First-principles data

MACE-MPA-0 (machine-learned potential) run on RhCu2Al3 (P4/mmm) (remark: without LO-TO splitting) finished: highest-frequency Γ mode without LO–TO splitting = 331 cm⁻¹
DFT (r2SCAN) run on orthorhombic SrBiAs (Cmcm, orthorhombic) (remark: doubtful) finished: N(E) within ~0.4 eV of EF = 0.334 states/eV per atom
DFT-PBEsol run on Y3Fe2Ge7 (P2/m), neutral Ge vacancy (site 2 of 4), 24-atom cell finished: N(E) within ~0.4 eV of EF = 0.683 states/eV per atom, DOS spin polarization near EF = -7.37 %, net magnetic moment of the simulation cell (spin only) = 1.405 μ_B, largest local magnetic moment (spin contribution) = 1.331 μ_B
r²SCAN+rVV10 run on MoO3-II (P2_1/m, monoclinic), substitutional Co impurity at the Mo site, 1/8 substitution finished: energy of substitution = 7.47 eV
DFT (r2SCAN) run on cubic VSb3Rh12 (Im-3m, cubic) finished: N(E) within ~0.4 eV of EF = 0.610 states/eV per atom, VRh3–SbRh3 mixing energy (Pm-3m endmembers as reference) = 1.886 meV/atom
hybrid DFT (HSE06) run on rhombohedral Ti2Fe3As2 (R3m, rhombohedral) finished: formation energy = -0.17 eV atom⁻¹
DFT (r2SCAN) run on tetragonal Cs3PtH5 (P4/mbm, tetragonal), substitutional Ag impurity at the Pt site, 1/4 substitution finished: net magnetic moment of the simulation cell (spin only) = 1 μ_B, largest local magnetic moment (spin contribution) = 0.193 μ_B
DFT-PBEsol run on monoclinic AgGaTe2(010) (P2_1/c, monoclinic), film thickness 4.1 Å finished: ionisation energy = 5.36 eV
vdW-DF-cx run on V6Mo (R-3), (11-20) surface, 5.6 Å film finished: vacuum work function = 4.29 eV
hybrid DFT (HSE06) run on orthorhombic NbCoGe(010) (Pnma, orthorhombic), film thickness 7.4 Å finished: calculated bandgap energy = 0.00 eV
DFT (r2SCAN) run on cubic Al5Se8(001) (F-43m, cubic), film thickness 5.2 Å finished: N(E) within ~0.2 eV of EF = 0.382 states/eV per atom
hybrid DFT (HSE06) run on triclinic Nb2Ru3Ni3Al4 (P1, triclinic), neutral Nb on the Ru site (site 1 of 3), 36-atom host supercell, chemical potentials taken from the elemental phases (remark: doubtful: it includes the strain energy of another functional's geometry) finished: energy of formation = 1.43 eV
DFT (r2SCAN) run on hexagonal Ti2W2AlC3 (P6_3mc, hexagonal) finished: unit-cell edge length a = 3.030 Å, unit-cell edge length c = 23.70 Å
hybrid DFT (HSE06) run on hexagonal NbPdGe (P-62m, hexagonal), neutral Pd on the Ge site (next to 3 Nb and 6 Pd), 27-atom host supercell, chemical potentials taken from the elemental phases (remark: doubtful: it includes the strain energy of another functional's geometry) finished: energy of formation = 1.10 eV
DFT-PBEsol run on Pt4Ag, (101) slab, film thickness ~10 Å, {531}-oriented with respect to the parent cubic axes, Rh in place of the outermost Pt finished: N(E) within ~0.2 eV of EF = 1.648 states/eV per atom, DOS spin polarization near EF = -0.23 %
HSEsol run on La2Ni2Ga (C2/c), (010) surface, 11.0 Å film finished: vacuum work function = 3.00 eV
hybrid DFT (HSE06) run on rhombohedral KNa2SbCl6 (R3, rhombohedral), substitutional Sr impurity at the Na site (site 1 of 2), 1/8 substitution (remark: doubtful: it includes the strain energy of another functional's geometry) finished: energy of substitution = -0.48 eV
PET-MAD-S 1.6 (machine-learned potential) run on monoclinic Li2SrCaMg2Si2N6 (C2, monoclinic) finished: bulk modulus = 106 GPa
DFT (r2SCAN) run on Mg2Cd3STe4 (Cm) finished: calculated largest spacing between adjacent energy levels near the Fermi level = 1.426 eV, calculated energy gap between occupied and unoccupied states = 1.426 eV
v2-sregTM run on Co2NiAl5 (I4mm), (100) surface, 4.0 Å film finished: N(E) within ~0.2 eV of EF = 0.642 states/eV per atom
BEEF-vdW run on orthorhombic LaBiO3(100) (Pnma, orthorhombic), film thickness 9.7 Å finished: calculated bandgap energy = 2.33 eV
DFT-PBEsol run on triclinic Sc4Ta2B3C (P1, triclinic) finished: transverse sound velocity vt of the polycrystalline aggregate = 3.276 km/s, θD^el = 435.5 K
r²SCAN+rVV10 run on tetragonal Pb3Sn2S3Se2 (I4mm, tetragonal) finished: calculated bandgap energy = 0.22 eV
HSE12 run on cubic YbPtSb (F-43m, cubic) finished: N(E) within ~0.4 eV of EF = 0.707 states/eV per atom